Relaxed structures from a DFT study of Er on In's site in InAlP2 (P-4m2)

They can include metastable forms and reference structures, such as a clean host or a free molecule. Learned potentials proposed many of the starting structures, and made any amorphous part.

A periodic cell (Al12ErIn11P24), relaxed in r2SCAN with forces of up to 0.17 eV/Å left:
48
Lattice="-4.0164 -8.0328 -5.6938 4.0164 -8.0328 5.6938 -8.0328 4.0164 5.6938" pbc="T T T"
Er -4.018 -8.034 -5.68
Al -1.993 -10.067 -2.81
Al -6.038 -6.001 -2.814
Al -1.991 -5.999 -2.807
P -6.029 -8.03 -1.552
P -1.998 -8.032 -1.555
P -1.998 -12.081 -1.546
P -6.038 -3.997 -1.532
P -2.003 -3.992 -1.534
In -8.033 -8.026 -0.004
In -4.008 -8.019 -0.014
In -8.037 -4.005 0.015
In -4.018 -4.008 0.006
P -0.011 -10.051 1.527
P -4.002 -10.032 1.52
P -4.02 -6.02 1.548
P -0.016 -6.02 1.527
P 0.005 -13.976 1.644
P -8.041 -6.024 1.556
P 0.001 -2.09 1.645
P -8.039 -1.994 1.56
P -4.013 -2.003 1.557
Al -6.004 -10.031 2.804
Al -2.01 -10.045 2.835
Al -6.027 -6.025 2.841
Al -2.011 -6.023 2.839
Al -6.025 -2.006 2.845
Al -2.023 -2.031 2.884
P 1.944 -8.041 4.043
P -5.955 -12.048 4.053
P -6.023 -8.039 4.124
P -2.011 -8.036 4.121
P -6.025 -4.017 4.132
P -6.021 0.007 4.13
P -2.023 -4.037 4.161
In -8.025 -8.042 5.685
In -4.013 -8.039 5.676
In -0.003 -8.044 5.673
In -8.028 -4.019 5.692
In -4.03 -4.024 5.701
In 0.005 -4.021 5.687
In -8.024 0.006 5.689
P -4.016 -6.04 7.232
P 0.022 -6.037 7.223
P -4.017 -2.001 7.23
Al -6.039 -6.044 8.5
Al -1.986 -6.037 8.501
Al -6.042 -2.004 8.498

A periodic cell (Al12ErIn11P24, charge +2), relaxed in r2SCAN with forces of up to 0.11 eV/Å left:
48
Lattice="-4.0164 -8.0328 -5.6938 4.0164 -8.0328 5.6938 -8.0328 4.0164 5.6938" pbc="T T T"
P -4.058 -9.237 -3.858
P -4.021 -6.842 -3.898
Al -1.997 -9.877 -2.754
Al -6.063 -6.142 -2.753
P -2.128 -12.024 -1.657
P -2.105 -4.05 -1.659
P -5.953 -4.063 -1.582
P -1.935 -8.007 -1.351
P -6.132 -8.011 -1.337
In -4.032 -12.047 0.027
In -7.92 -4.037 0.017
In -4.013 -4.013 0.042
In -4.024 -7.989 0.057
In -8.109 -8.006 0.179
P -0.035 -10.144 1.532
P -3.975 -10.027 1.517
P -8.057 -5.971 1.64
P -4.04 -5.994 1.596
P -0.06 -5.925 1.552
P -8.006 -2.028 1.565
P -4.003 -1.994 1.567
Al -5.949 -10.042 2.787
Al -2.031 -10.07 2.862
Al -6.028 -5.992 2.891
Al -2.058 -5.994 2.884
Al -9.981 -2.157 2.887
Al -6.004 -2.02 2.865
Al -2.087 -1.878 2.979
P 1.716 -8.066 3.871
P -5.73 -12.065 3.968
P -5.976 -8.065 4.127
P -2.047 -8.041 4.12
P -1.983 -3.966 4.131
P -5.957 0.038 4.137
P -6.001 -3.999 4.197
In -8.091 -7.78 5.375
In -8.073 -0.269 5.381
In -3.998 -8.053 5.725
In -0.052 -8.073 5.666
In -3.973 -3.996 5.699
In -7.95 -4.011 5.799
P 0.087 -6.071 7.177
P -3.965 -6.024 7.239
P -4.011 -2.035 7.311
Al -6.031 -6.083 8.41
Al -1.9 -6.037 8.451
Al -6.073 -1.987 8.457
Er -4.028 -4.068 10.829

A periodic cell (Al12ErIn11P24, charge +4), relaxed in r2SCAN:
48
Lattice="-4.0164 -8.0328 -5.6938 4.0164 -8.0328 5.6938 -8.0328 4.0164 5.6938" pbc="T T T"
P -3.959 -7.012 -4.193
Al -5.941 -6.255 -2.886
Al -2.056 -9.917 -2.798
P -2.094 -4.118 -1.674
P -2.145 -11.999 -1.604
P -5.826 -4.214 -1.59
P -6.154 -8.095 -1.412
P -1.958 -8.08 -1.344
In -4.086 -7.8 -0.08
In -7.782 -3.98 -0.002
In 0.046 -7.953 0.144
In -8.135 -7.914 0.112
In -3.941 -4.093 0.077
P -0.093 -10.043 1.614
P -8.097 -5.903 1.602
P -0.083 -5.883 1.606
P -4.024 -2.06 1.587
P -8.028 -2.01 1.567
P -4.065 -6.067 1.688
P -0.038 -1.331 1.672
P -4.222 -10.529 2.049
Al 1.962 -10.093 2.798
Al -6.278 -9.666 2.842
Al -10.041 -2.243 2.828
Al -2.051 -6.049 2.938
Al 1.914 -6.007 2.855
Al -6.1 -5.86 2.912
Al -2.061 -1.974 2.911
Al -6.038 -1.932 2.872
Al -2.01 -10.154 3.02
P -5.326 -11.785 3.558
P 1.924 -8.07 4.027
P -6.016 0.194 4.146
P -2.038 -8.085 4.181
P -6.027 -7.849 4.248
P -2.03 -4.005 4.155
P -6.054 -3.884 4.223
In -8.16 -7.675 5.471
In -8.109 -0.127 5.495
In 0.02 -8.186 5.652
In -0.056 -4.1 5.697
In -4.018 -3.952 5.712
In -3.987 -8 5.79
P 0.163 -6.165 7.119
P -3.985 -5.936 7.302
P -4.158 -1.936 7.255
Al -1.823 -6.033 8.304
Er -3.648 -4.388 10.527

A periodic cell (Al12ErIn11P24, charge +3, atomic moments summing to 0.6 μB), relaxed in r2SCAN with forces of up to 0.16 eV/Å left:
48
Lattice="-4.0164 -8.0328 -5.6938 4.0164 -8.0328 5.6938 -8.0328 4.0164 5.6938" pbc="T T T"
P -4.027 -6.86 -4.053
Al -2.035 -9.874 -2.828
Al -6.029 -6.163 -2.792
P -2.151 -11.998 -1.667
P -2.119 -4.078 -1.669
P -5.923 -4.087 -1.595
P -6.099 -8.036 -1.376
P -1.978 -8.025 -1.4
In -4.03 -8.002 0.062
In 0.036 -8.018 0.067
In -7.828 -4.042 0.092
In -4.001 -4.04 0.055
In -8.061 -8.017 0.178
P -0.063 -10.102 1.542
P -3.971 -10.046 1.547
P -0.084 -5.939 1.545
P -4.041 -6.017 1.611
P -7.99 -2.027 1.601
P -4.013 -2.023 1.579
P -8.034 -5.994 1.656
P -0.046 -1.197 1.652
Al -5.941 -9.978 2.83
Al 1.932 -5.976 2.771
Al -10.021 -2.175 2.839
Al -2.034 -10.069 2.904
Al -6.016 -5.985 2.923
Al -2.062 -5.997 2.903
Al -5.993 -2.025 2.903
Al -2.053 -1.885 2.918
P 1.621 -8.058 3.894
P -5.577 -12.044 3.967
P -1.992 -3.958 4.129
P -5.977 -8.035 4.189
P -2.071 -8.035 4.152
P -5.998 -3.998 4.231
P -5.945 0.03 4.176
In -8.123 -7.766 5.395
In -8.086 -0.249 5.389
In -0.101 -8.083 5.736
In -3.964 -3.985 5.725
In -0.029 -4.013 5.713
In -4 -8.041 5.788
P 0.081 -6.053 7.193
P -3.966 -5.99 7.31
P -4 -2.041 7.369
Al -6.059 -6.099 8.437
Al -1.887 -6.064 8.49
Er -3.995 -4.04 10.587

A periodic cell (Al24ErIn23P48), relaxed in r2SCAN:
96
Lattice="0 8.0328 11.3876 8.0328 -12.0491 0 8.0328 12.0491 0" pbc="T T T"
In 8.039 -8.017 0.002
In 4.018 -4.018 0.003
In 8.037 -4.013 0.007
In 12.053 -4.017 0.003
In 8.035 -0.003 0.001
In 4.02 4.013 0
In 12.053 4.012 -0.001
In 8.037 8.013 0.006
Er 8.031 12.046 0.02
P 8.036 2.002 1.546
P 4.021 6.02 1.548
P 12.051 6.019 1.548
P 8.04 -9.965 1.63
P 8.037 -6.019 1.558
P 4.012 -2.009 1.553
P 8.034 -2.006 1.555
P 12.055 -2.008 1.552
P 4.016 2.004 1.552
P 12.057 2.006 1.552
P 8.035 6.008 1.552
P 8.032 9.962 1.635
Al 6.022 -6.025 2.85
Al 6.022 -2.009 2.848
Al 10.044 -2.009 2.848
Al 6.028 2.005 2.843
Al 10.041 2.003 2.841
Al 6.025 6.019 2.849
Al 10.044 6.017 2.848
Al 10.048 -6.024 2.851
Al 2.023 2.032 2.88
Al 14.051 2.031 2.875
Al 6.012 10.014 2.882
Al 10.052 10.016 2.883
P 6.028 -4.017 4.143
P 10.046 -4.016 4.143
P 2.01 0.002 4.144
P 6.027 0.001 4.139
P 10.046 0 4.138
P 14.063 0 4.139
P 6.036 4.009 4.137
P 10.038 4.007 4.136
P 2.032 4.032 4.167
P 14.044 4.03 4.164
P 6.01 8.009 4.168
P 10.059 8.011 4.165
In 8.036 -4.018 5.692
In 4.016 0.008 5.688
In 8.037 0.003 5.687
In 12.058 0.009 5.685
In 0.004 4.013 5.692
In 4.042 4.014 5.699
In 8.037 4.013 5.697
In 12.033 4.012 5.696
In 4.007 8.02 5.713
In 8.036 8.027 5.697
In 12.063 8.021 5.708
In 8.035 12.048 5.697
P 8.034 -6.031 7.239
P 8.035 -2.004 7.234
P 4.022 2.006 7.248
P 8.035 2.006 7.246
P 12.049 2.006 7.246
P 4.031 6.006 7.247
P 8.035 6.02 7.25
P 12.036 6.008 7.24
P 8.034 10.037 7.244
P 12.04 10.049 7.225
P 4.031 10.054 7.226
P 8.034 14.055 7.246
Al 6.009 -1.999 8.511
Al 10.059 -1.997 8.51
Al 6.027 2.005 8.546
Al 10.041 2.006 8.543
Al 2.022 6.01 8.519
Al 6.029 6.02 8.549
Al 10.039 6.021 8.547
Al 14.043 6.009 8.516
Al 6.025 10.041 8.539
Al 10.042 10.04 8.537
Al 6.025 14.057 8.542
Al 10.043 14.056 8.541
P 6.03 -0.007 9.836
P 10.046 -0.005 9.834
P 2.01 4.014 9.838
P 6.03 4.012 9.843
P 10.043 4.012 9.841
P 14.062 4.016 9.838
P 2.062 8.034 9.759
P 6.032 8.032 9.836
P 10.039 8.033 9.836
P 14.007 8.031 9.757
P 6.028 12.047 9.835
P 10.046 12.047 9.833
In 4.023 8.031 11.381
In 12.046 8.033 11.381
In 8.037 12.041 11.384

A periodic cell (Al12ErIn11P24), relaxed in HSE06:
48
Lattice="-4.0164 -8.0328 -5.6938 4.0164 -8.0328 5.6938 -8.0328 4.0164 5.6938" pbc="T T T"
Er -4.019 -8.033 -5.681
Al -1.99 -10.069 -2.814
Al -6.038 -6.001 -2.816
Al -1.99 -5.996 -2.81
P -1.997 -8.032 -1.56
P -2 -12.081 -1.541
P -6.025 -8.029 -1.55
P -6.034 -3.997 -1.525
P -1.998 -3.99 -1.531
In -8.031 -8.03 -0.003
In -4.004 -8.018 -0.018
In -0.002 -8.035 0.001
In -8.041 -4.003 0.009
In -4.012 -4.01 0.004
P -0.013 -10.057 1.518
P -4.002 -10.026 1.515
P -8.037 -6.022 1.546
P -4.02 -6.022 1.543
P -0.016 -6.014 1.52
P -4.015 -2.003 1.549
P 0.005 -13.988 1.641
P 0.003 -2.078 1.642
P -8.037 -1.995 1.553
Al -6.003 -10.034 2.808
Al -2.01 -10.044 2.837
Al -6.027 -6.024 2.844
Al -2.012 -6.024 2.841
Al -6.024 -2.004 2.847
Al -2.023 -2.03 2.88
P 1.957 -8.039 4.047
P -5.967 -12.05 4.059
P -6.027 -8.04 4.13
P -2.017 -8.036 4.133
P -6.031 -4.015 4.141
P -6.022 0.008 4.139
P -2.023 -4.035 4.164
In -8.028 -8.052 5.687
In -4.02 -8.033 5.681
In 0.004 -8.047 5.665
In -4.029 -4.028 5.7
In 0.003 -4.021 5.69
In -8.026 0.016 5.693
P -4.016 -6.035 7.237
P 0.023 -6.045 7.214
P -4.017 -2.009 7.229
Al -6.043 -6.041 8.503
Al -1.982 -6.036 8.504
Al -6.044 -2.004 8.5

A periodic cell (Al12ErIn11P24, charge +2), relaxed in HSE06:
48
Lattice="-4.0164 -8.0328 -5.6938 4.0164 -8.0328 5.6938 -8.0328 4.0164 5.6938" pbc="T T T"
P -4.027 -6.848 -3.882
P -4.059 -9.224 -3.845
Al -2.001 -9.874 -2.753
Al -6.065 -6.14 -2.746
P -2.142 -12.022 -1.65
P -2.114 -4.054 -1.658
P -5.943 -4.061 -1.571
P -6.143 -8.013 -1.334
P -1.914 -8.004 -1.348
In -4.035 -12.044 0.038
In -4.02 -7.985 0.037
In -7.923 -4.03 0.013
In -4.006 -4.017 0.045
In -8.113 -8.007 0.188
P -0.034 -10.154 1.535
P -3.976 -10.009 1.508
P -8.06 -5.959 1.637
P -4.039 -6.003 1.585
P -0.055 -5.915 1.553
P -8.009 -2.033 1.564
P -3.998 -1.995 1.561
Al -5.949 -10.042 2.786
Al -2.036 -10.07 2.863
Al -6.025 -5.991 2.885
Al -2.06 -5.994 2.881
Al -9.987 -2.158 2.885
Al -5.999 -2.019 2.858
Al -2.085 -1.879 2.98
P 1.714 -8.069 3.868
P -5.737 -12.068 3.966
P -5.966 -8.063 4.13
P -2.05 -8.04 4.125
P -1.975 -3.968 4.136
P -5.95 0.034 4.143
P -6.01 -3.998 4.196
In -8.091 -7.771 5.362
In -8.077 -0.276 5.368
In -3.998 -8.051 5.732
In -0.05 -8.076 5.665
In -3.975 -4.003 5.688
In -7.942 -4.012 5.818
P 0.086 -6.079 7.176
P -3.963 -6.016 7.23
P -4.007 -2.05 7.299
Al -6.026 -6.087 8.408
Al -1.902 -6.042 8.45
Al -6.066 -1.987 8.457
Er -4.037 -4.062 10.84

A periodic cell (Al12ErIn11P24, charge +4), relaxed in HSE06:
48
Lattice="-4.0164 -8.0328 -5.6938 4.0164 -8.0328 5.6938 -8.0328 4.0164 5.6938" pbc="T T T"
P -3.967 -7.003 -4.148
Al -5.954 -6.242 -2.873
Al -2.066 -9.905 -2.798
P -2.113 -4.118 -1.675
P -2.153 -11.994 -1.61
P -5.829 -4.209 -1.568
P -6.163 -8.089 -1.405
P -1.939 -8.067 -1.344
In -4.077 -7.752 -0.128
In -7.785 -3.987 0.005
In -8.141 -7.92 0.125
In -3.94 -4.083 0.09
In 0.056 -7.966 0.163
P -0.098 -10.053 1.614
P -8.104 -5.908 1.603
P -0.082 -5.884 1.596
P -4.021 -2.057 1.588
P -8.02 -2.011 1.559
P -4.068 -6.069 1.681
P -0.042 -1.295 1.686
P -4.222 -10.559 2.055
Al 1.962 -10.092 2.794
Al -6.266 -9.67 2.835
Al 1.914 -6.006 2.848
Al -10.032 -2.236 2.825
Al -2.052 -6.049 2.929
Al -6.104 -5.866 2.909
Al -2.055 -1.967 2.911
Al -6.033 -1.94 2.876
Al -2.015 -10.156 3.03
P -5.307 -11.804 3.565
P 1.912 -8.068 4.024
P -2.022 -4.003 4.15
P -6.01 0.181 4.15
P -2.037 -8.081 4.183
P -6.053 -3.895 4.231
P -6.013 -7.849 4.252
In -8.115 -0.187 5.445
In -8.161 -7.664 5.452
In 0.014 -8.186 5.654
In -0.058 -4.104 5.697
In -4.01 -3.963 5.701
In -3.977 -8 5.791
P 0.158 -6.163 7.116
P -4.153 -1.953 7.248
P -3.99 -5.938 7.293
Al -1.833 -6.042 8.306
Er -3.643 -4.341 10.544

A periodic cell (Al12ErIn11P24, charge +3, net moment 1 μB), relaxed in HSE06 with forces of up to 0.11 eV/Å left:
48
Lattice="-4.0164 -8.0328 -5.6938 4.0164 -8.0328 5.6938 -8.0328 4.0164 5.6938" pbc="T T T"
P -4.032 -6.861 -4.054
Al -2.045 -9.865 -2.82
Al -6.024 -6.169 -2.785
P -2.161 -11.992 -1.658
P -2.132 -4.087 -1.669
P -5.926 -4.087 -1.59
P -6.116 -8.038 -1.365
P -1.957 -8.023 -1.381
In -4.031 -8.002 0.051
In 0.051 -8.02 0.091
In -7.824 -4.037 0.102
In -4.002 -4.039 0.056
In -8.067 -8.022 0.194
P -0.061 -10.116 1.546
P -3.972 -10.04 1.541
P -0.072 -5.927 1.548
P -4.04 -6.021 1.597
P -8.002 -2.024 1.604
P -4.002 -2.023 1.576
P -8.043 -5.988 1.662
P -0.047 -1.182 1.659
Al -5.947 -9.971 2.818
Al 1.94 -5.974 2.779
Al -10.033 -2.185 2.841
Al -2.037 -10.066 2.904
Al -6.01 -5.987 2.915
Al -2.063 -5.992 2.895
Al -5.989 -2.024 2.891
Al -2.045 -1.882 2.92
P -5.55 -12.048 3.946
P 1.618 -8.059 3.901
P -1.987 -3.955 4.128
P -5.965 -8.035 4.193
P -2.073 -8.029 4.152
P -6.006 -3.997 4.225
P -5.939 0.022 4.186
In -8.119 -7.757 5.381
In -8.093 -0.259 5.377
In -0.108 -8.082 5.738
In -3.966 -3.995 5.709
In -0.036 -4.009 5.715
In -3.994 -8.036 5.792
P 0.084 -6.051 7.198
P -3.972 -5.983 7.299
P -4.004 -2.064 7.352
Al -6.058 -6.103 8.441
Al -1.895 -6.082 8.48
Er -3.989 -4.034 10.588

A periodic cell (Al12ErIn11P24), relaxed in DD-RSH-CAM:
48
Lattice="-4.0164 -8.0328 -5.6938 4.0164 -8.0328 5.6938 -8.0328 4.0164 5.6938" pbc="T T T"
Er -4.019 -8.033 -5.681
Al -1.99 -10.07 -2.813
Al -6.039 -6 -2.815
Al -1.99 -5.995 -2.809
P -6.025 -8.029 -1.556
P -1.997 -8.032 -1.567
P -1.999 -12.082 -1.546
P -6.034 -3.997 -1.53
P -1.998 -3.99 -1.536
In -8.031 -8.03 -0.003
In -4.003 -8.018 -0.019
In -0.002 -8.035 0
In -8.042 -4.003 0.009
In -4.011 -4.01 0.004
P -0.014 -10.058 1.523
P -4.002 -10.026 1.521
P -4.021 -6.023 1.548
P -0.017 -6.014 1.525
P 0.005 -13.988 1.648
P -8.037 -6.022 1.551
P 0.003 -2.077 1.649
P -8.037 -1.995 1.559
P -4.015 -2.003 1.554
Al -6.003 -10.033 2.808
Al -2.01 -10.044 2.837
Al -6.027 -6.024 2.845
Al -2.012 -6.024 2.841
Al -6.024 -2.004 2.847
Al -2.024 -2.031 2.881
P 1.96 -8.039 4.04
P -5.968 -12.05 4.053
P -6.027 -8.04 4.124
P -2.017 -8.036 4.127
P -6.031 -4.015 4.135
P -6.022 0.008 4.133
P -2.023 -4.035 4.159
In -8.028 -8.053 5.687
In -4.02 -8.033 5.68
In 0.006 -8.047 5.664
In -4.03 -4.028 5.7
In 0.003 -4.021 5.69
In -8.025 0.017 5.693
P -4.016 -6.036 7.244
P 0.023 -6.046 7.218
P -4.017 -2.009 7.235
Al -6.044 -6.042 8.502
Al -1.981 -6.037 8.504
Al -6.044 -2.004 8.499

A periodic cell (Al12ErIn11P24, charge +2), relaxed in DD-RSH-CAM:
48
Lattice="-4.0164 -8.0328 -5.6938 4.0164 -8.0328 5.6938 -8.0328 4.0164 5.6938" pbc="T T T"
P -4.028 -6.847 -3.884
P -4.06 -9.226 -3.847
Al -2.004 -9.874 -2.754
Al -6.062 -6.14 -2.747
P -2.145 -12.022 -1.657
P -2.116 -4.054 -1.665
P -5.939 -4.061 -1.578
P -1.911 -8.003 -1.353
P -6.146 -8.013 -1.339
In -4.034 -12.044 0.039
In -4.019 -7.983 0.035
In -7.92 -4.03 0.013
In -4.004 -4.016 0.046
In 0.094 -8.028 0.132
In -8.116 -8.008 0.192
P -0.036 -10.164 1.54
P -3.976 -10.007 1.513
P -8.061 -5.958 1.644
P -4.041 -6.004 1.591
P -0.056 -5.906 1.559
P -8.009 -2.034 1.571
P -3.998 -1.995 1.568
Al -5.947 -10.041 2.786
Al -2.036 -10.07 2.864
Al -6.026 -5.992 2.887
Al -2.06 -5.993 2.881
Al -9.99 -2.158 2.883
Al -6 -2.019 2.859
Al -2.083 -1.88 2.979
P 1.706 -8.07 3.856
P -5.73 -12.068 3.957
P -5.965 -8.064 4.127
P -2.051 -8.039 4.119
P -1.972 -3.967 4.128
P -5.949 0.035 4.138
P -6.011 -3.998 4.191
In -8.094 -7.796 5.372
In -8.079 -0.252 5.378
In -3.998 -8.051 5.734
In -0.051 -8.077 5.665
In -3.974 -4.003 5.687
P 0.089 -6.081 7.181
P -3.962 -6.015 7.237
P -4.006 -2.053 7.307
Al -6.026 -6.089 8.406
Al -1.9 -6.043 8.449
Al -6.066 -1.985 8.457
Er -4.039 -4.063 10.829

A periodic cell (Al12ErIn11P24, charge +4), relaxed in DD-RSH-CAM with forces of up to 0.14 eV/Å left:
48
Lattice="-4.0164 -8.0328 -5.6938 4.0164 -8.0328 5.6938 -8.0328 4.0164 5.6938" pbc="T T T"
P -3.96 -7.02 -4.151
Al -5.947 -6.246 -2.876
Al -2.062 -9.909 -2.799
P -2.109 -4.118 -1.677
P -2.154 -11.995 -1.616
P -5.823 -4.211 -1.581
P -6.157 -8.093 -1.413
P -1.951 -8.071 -1.348
In -4.083 -7.79 -0.095
In -7.785 -3.986 -0.002
In -8.139 -7.916 0.119
In -3.939 -4.092 0.09
In 0.052 -7.954 0.155
P -0.099 -10.048 1.617
P -8.103 -5.906 1.605
P -0.085 -5.876 1.607
P -4.032 -2.061 1.595
P -8.016 -2.013 1.562
P -4.073 -6.076 1.695
P -0.045 -1.328 1.679
P -4.218 -10.533 2.047
Al 1.96 -10.096 2.795
Al -6.271 -9.666 2.838
Al 1.914 -6.005 2.849
Al -10.027 -2.237 2.826
Al -2.054 -6.05 2.932
Al -6.109 -5.863 2.914
Al -2.064 -1.971 2.91
Al -6.04 -1.932 2.884
Al -2.013 -10.155 3.027
P -5.303 -11.791 3.547
P 1.91 -8.069 4.019
P -2.023 -4.004 4.142
P -6.011 0.196 4.144
P -2.04 -8.082 4.176
P -6.012 -7.847 4.249
P -6.052 -3.89 4.226
In -8.161 -7.682 5.464
In -8.114 -0.145 5.472
In 0.01 -8.189 5.654
In -0.059 -4.096 5.695
In -4.009 -3.956 5.703
In -3.979 -7.998 5.794
P 0.165 -6.16 7.117
P -3.989 -5.931 7.302
P -4.155 -1.947 7.254
Al -1.825 -6.035 8.299
Er -3.631 -4.372 10.525

A periodic cell (Al12ErIn11P24, charge +3, net moment 1 μB), relaxed in DD-RSH-CAM with forces of up to 0.12 eV/Å left:
48
Lattice="-4.0164 -8.0328 -5.6938 4.0164 -8.0328 5.6938 -8.0328 4.0164 5.6938" pbc="T T T"
P -4.033 -6.86 -4.059
Al -2.05 -9.865 -2.822
Al -6.02 -6.169 -2.786
P -2.164 -11.991 -1.664
P -2.133 -4.088 -1.676
P -5.922 -4.088 -1.598
P -6.118 -8.038 -1.37
P -1.955 -8.023 -1.388
In -4.031 -8.001 0.049
In 0.053 -8.02 0.096
In -7.819 -4.037 0.104
In -4 -4.039 0.056
In -8.069 -8.024 0.197
P -3.971 -10.038 1.546
P -0.062 -10.124 1.552
P -4.041 -6.022 1.603
P -0.074 -5.918 1.553
P -8.002 -2.024 1.611
P -4.002 -2.025 1.584
P -8.045 -5.989 1.67
P -0.049 -1.183 1.653
Al -5.944 -9.971 2.82
Al 1.939 -5.972 2.779
Al -10.037 -2.185 2.838
Al -2.038 -10.067 2.905
Al -6.011 -5.987 2.917
Al -2.064 -5.991 2.895
Al -5.989 -2.023 2.892
Al -2.042 -1.882 2.919
P -5.541 -12.048 3.939
P 1.605 -8.06 3.889
P -2.074 -8.028 4.146
P -1.985 -3.954 4.12
P -5.965 -8.036 4.19
P -6.005 -3.997 4.22
P -5.938 0.024 4.181
In -8.122 -7.782 5.392
In -8.094 -0.234 5.387
In -0.112 -8.084 5.74
In -3.964 -3.995 5.709
In -0.036 -4.008 5.716
In -3.995 -8.034 5.794
P 0.088 -6.052 7.203
P -3.97 -5.981 7.307
P -4.003 -2.067 7.362
Al -6.057 -6.106 8.439
Al -1.892 -6.081 8.481
Er -3.99 -4.033 10.573
